First-principles data

Compound  Case  Method  Remark  Result
wurtzite-type Al₀.₆₇Sc₀.₃₃N with boron substituted on 8.33% of the cation sites  (0001) film, εxx = εyy = -2%, single SQS cell (Al₂₈Sc₁₆B₄N₄₈)  r2SCAN+rVV10  -  cell volume normalised by the number of cation sites 22.07 Å^3; c-to-a ratio 1.585; mean wurtzite u value 0.3935; mean biaxial stress (tension positive) -6.3 GPa
cubic zinc-blende GaN with 4.17% of the cations substituted by Zn and 4.17% by Ti  σ = 0, single SQS configuration, Ga₄₄Zn₂Ti₂N₄₈  r2SCAN+rVV10  -  cell volume normalised by the number of cation sites 22.75 Å^3
Fe-doped polar orthorhombic HfO₂ (Pca2₁) with Fe on 12.5% of cation sites and charge-compensating vacancies on 3.12% of O sites  σ = 0, single SQS configuration, Hf₂₈Fe₄O₆₂  r2SCAN+rVV10  -  cell volume normalised by the number of cation sites 32.94 Å^3; average anion off-centering along the polar direction, relative to the fluorite sites 0.256 angstrom; total magnetic moment of the cell (spin only, ferromagnetic initialization) 20 μ_B
antipolar orthorhombic (Pbca) Hf0.5Zr0.5O2 with Sc on 6.25% of the cation sites and compensating vacancies on 1.56% of the O sites  clamped to the polar phase's (111) plane at -3% biaxial strain, in its own lowest orientation, one quasi-random Hf15Zr15Sc2O63 cell  r2SCAN+rVV10  -  cell volume normalised by the number of cation sites 32.20 Å^3; mean biaxial stress (tension positive) -12.7 GPa
cation-deficient wurtzite Al₀.₇₅Sc₀.₂₅N with 6.25% of cation sites vacant to compensate Hf on 18.8% of cation sites  σ = 0, single SQS configuration, Al₂₄Sc₁₂Hf₉N₄₈  r2SCAN+rVV10  -  cell volume normalised by the number of cation sites 23.46 Å^3; c-to-a ratio 1.348; mean wurtzite u value 0.4529
wurtzite-type AlN with calcium substituted on 16.7% and tantalum on 8.33% of the cation sites  σ = 0, Al₃₆Ca₈Ta₄N₄₈ SQS (one configuration), homogeneous P reversal, wurtzite → h-BN-like → inverted wurtzite  r2SCAN+rVV10  -  VTS per cation 22.04 Å^3; c/a (TS) 1.253; calculated Eg (at the transition state) 1.25 eV
(La,Ti):Hf₀.₅Zr₀.₅O₂, tetragonal P42/nmc, 6.25% La plus 3.12% Ti cation-site substitution with compensating vacancies on 1.56% of O sites  σ = 0, single SQS configuration, Zr₁₅Hf₁₄La₂TiO₆₃  r2SCAN+rVV10  -  cell volume normalised by the number of cation sites 33.93 Å^3
polar orthorhombic (Pca21) Hf0.5Zr0.5O2 with Ge on 3.12% of the cation sites and uncompensated vacancies on 1.56% of the O sites  stress-free, one quasi-random Zr16Hf15GeO63 cell, uniform polarization reversal with oxygen crossing the cation planes, through Pbcm  r2SCAN+rVV10  -  VTS per cation 32.80 Å^3; calculated Eg (at the transition state) 3.20 eV
polar Pca2₁ ZrO₂ with cation-site fractions of 12.5% Y and 12.5% Ta  zero stress, single Zr₂₄Y₄Ta₄O₆₄ SQS cell, homogeneous polarization switching with polar and spacer layers interchanged  r2SCAN+rVV10  another path to the same state is lower  VTS per cation 36.81 Å^3; calculated Eg (at the transition state) 4.61 eV
wurtzite AlN with Mg on 25% of the cation sites and Ta on 12.5% of the cation sites  (0001) film at -2% biaxial strain, one quasi-random Al30Mg12Ta6N48 cell  r2SCAN+rVV10  -  cell volume normalised by the number of cation sites 22.13 Å^3; c-to-a ratio 1.630; mean wurtzite u value 0.3788; mean biaxial stress (tension positive) -7.2 GPa
wurtzite-type GaN with scandium substituted on 41.7% of the cation sites  (0001) film, εxx = εyy = +3%, single SQS cell (Ga₂₈Sc₂₀N₄₈)  r2SCAN+rVV10  -  cell volume normalised by the number of cation sites 25.28 Å^3; c-to-a ratio 1.443; mean wurtzite u value 0.4108; mean biaxial stress (tension positive) 6.4 GPa
wurtzite polymorph of ZnO with Se substituting for 2.08 of every 100 anions  variable-cell relaxation to zero stress, Zn₄₈O₄₇Se supercell  r2SCAN+rVV10  -  cell volume normalised by the number of cation sites 23.73 Å^3; c-to-a ratio 1.612; mean wurtzite u value 0.3795
polar orthorhombic (Pca21) ZrO2 with Ca on 6.25% of the cation sites and compensating vacancies on 3.12% of the O sites  stress-free, one quasi-random Zr30Ca2O62 cell, uniform polarization reversal with oxygen crossing the cation planes, through Pbcm  r2SCAN+rVV10  the polar phase is strongly distorted  VTS per cation 33.58 Å^3; calculated Eg (at the transition state) 3.67 eV
wurtzite-type Al₀.₆₇Sc₀.₃₃N with indium substituted on 2.08% of the cation sites  σ = 0, single SQS configuration, Al₃₁Sc₁₆InN₄₈  r2SCAN+rVV10  -  cell volume normalised by the number of cation sites 23.21 Å^3; c-to-a ratio 1.534; mean wurtzite u value 0.3944
cation-deficient rocksalt Zn₀.₆₇Mg₀.₃₃O with 2.08% Sn and 2.08% compensating vacancies on the cation sublattice  σ = 0, single SQS configuration, Zn₃₀Mg₁₆SnO₄₈  r2SCAN+rVV10  -  cell volume normalised by the number of cation sites 19.09 Å^3
Mg-doped polar orthorhombic ZrO₂ (Pca2₁) with Mg on 3.12% of cation sites and charge-compensating vacancies on 1.56% of O sites  (001) film, εxx = εyy = +1%, single SQS cell (Zr₃₁MgO₆₃)  r2SCAN+rVV10  -  cell volume normalised by the number of cation sites 34.37 Å^3; average anion off-centering along the polar direction, relative to the fluorite sites 0.262 angstrom; mean biaxial stress (tension positive) 4.1 GPa